PBE+D3(BJ) gives As replacing Se (next to 3 Nb) in MoNbSe$_{4}$ in P$\bar{6}$m2 (substituted fraction x = 1/16) a lattice constant a of 3.343 Å, a lattice constant c of 12.56 Å, a mean distance from the doped site to its 3 nearest neighbours of 2.591 Å and a change in volume per atom of -0.792 %.
PBE+D3(BJ) gives As substituting for Te in Mo2S3Te in P3m1 (1 in 4) a lattice constant a of 3.211 Å, a lattice constant c of 12.36 Å, a mean distance from the doped site to its 3 nearest neighbours of 2.580 Å and a change in volume per atom of -1.796 %.
DFT-LDA gives W replacing In (site 1 of 3) in ordered In$_{1.5}$Al$_{0.5}$O$_{3}$ in R3 (substituted fraction x = 1/12) a lattice constant a of 5.307 Å, a lattice constant c of 13.82 Å, a mean distance from the doped site to its 6 nearest neighbours of 2.062 Å and a change in volume per atom of -0.273 %.
r2SCAN meta-GGA predicts that SnPb$_{3}$SeTe$_{3}$ in P4/mmm has a lattice constant a of 4.537 Å and a lattice constant c of 12.81 Å.